Simulation summary

r2SCAN predicts that the Si$_\text{Al}$ defect in AuAl (space group I4/mcm) (1 out of 16) has a substitution energy of 0.6 eV.
TM predicts that the neutral Va$_\text{P}$ defect in Sr$_{4}$SnP (space group P4/mmm) (24 atoms/cell) has a density of states within about 0.4 eV of the Fermi energy of 0.502 states/eV per atom.